formula; symmetry; system; method; density of states within about 0.4 eV of the Fermi level [states/eV per atom]
trigonal ordered Hf0.8Zr0.2S1.6Te0.4; P3m1; point defect V_Te (q = 0) (next to 3 Zr), calculated in a cell of 45 atoms; rVV10; 0.316